DFT results

## Gd3LaO4Cl4 (#38)
DFT-r2SCAN results
energy above hull: 8 meV/atom
cohesive energy: 6.12 eV/atom
density: 6.26 g/cm³

## V2InO5 (#63)
r2SCAN+U results
net magnetic moment: 0.38 μB/atom

## conichalcite (CaCuAsO5H)
DFT-r2SCAN results
rms displacement at 298 K (H, a): 0.147 Å
rms displacement at 298 K (H, b): 0.115 Å
rms displacement at 298 K (H, c): 0.155 Å
rms displacement at 298 K (As, a): 0.066 Å
rms displacement at 298 K (As, b): 0.070 Å
rms displacement at 298 K (As, c): 0.074 Å

## hexagonal GeSb4Te7 (#164), positive charge carriers (holes)
HSE06 with spin–orbit coupling results
Seebeck coefficient at 900 K (doping 1e+18 per cm³): 71 μV/K
Seebeck coefficient at 900 K (doping 1e+19 per cm³): 165 μV/K
Seebeck coefficient at 900 K (doping 1e+20 per cm³): 192 μV/K
Seebeck coefficient at 900 K (doping 1e+21 per cm³): 62 μV/K